First-principles data

Crystal & Symmetry & experiment & Method & ΔE_f [eV atom⁻¹] \\
\hline
rock-salt HfN & Fm-3m & formation enthalpy = -374 kJ/mol (298 K) & DFT-PBE & -1.66 \\